* Si at the Σ3(111)[11̄0] coherent twin boundary in fcc Al, substituting for Al, 1.21 solute atoms per nm²: r2SCAN (remark: the solute's site lies off the boundary plane) nearest-neighbor Si-Al distance (shortest) 2.81 Å, increase in normal expansion over the pure, solute-free grain boundary -0.03 Å